r²SCAN+rVV10 predicts that K2CuCrF6 (No. 225) has a theoretical density of 3.84 g cm⁻³, an energy above the convex hull of competing phases of 44 meV per atom and an atomisation energy per atom of 4.29 eV atom⁻¹. r2SCAN gives Na2CdS2 (No. 142) a volume per atom of 22.9 Å^3/atom. r2SCAN predicts that VRe5B3 (No. 5) (spin polarization neglected) has a calculated energy band gap of 0.00 eV. r2SCAN predicts that GdPt3B2 (No. 191) has a formation energy per atom of -0.61 eV atom⁻¹.